DFT results

When B on Si's site with added H near the interface of pseudomorphic Si0.75Ge0.25 on Si(001) (0.7 Å into the Si from interface 1) is calculated with HSE06 (remark: one site in one model; one charge is only metastable; the passivant doesn't stay bonded at the defect; this method missed its lab check), the thermodynamic charge-state transition energy (0/-1) from the valence band top of Si0.75Ge0.25 is 1.67 eV and the thermodynamic charge-state transition energy (0/-2) from the valence band top of Si0.75Ge0.25 is 1.06 eV.
When B on Te's site in ZnTe [F-43m] is calculated with r²SCAN+rVV10 with HSE06 band edges (remark: a charge may not be stable), the most positive stable charge is 1 e.